According to r2SCAN, Li3Zn2Be8B3O16 (space group No. 81) has a Young's modulus of 297 GPa.

According to r2SCAN, CdIn3GeN5 (space group P21) has a Young's modulus of 162 GPa.